monoclinic SrCsBr$_2$Cl (space group Pm, #6) by PBEsol (remark: doubtful: the cell and its end members may not have kept one structure) → energy of mixing from CsSrCl3 and CsSrBr3 in the Cm structure -1.915 meV/atom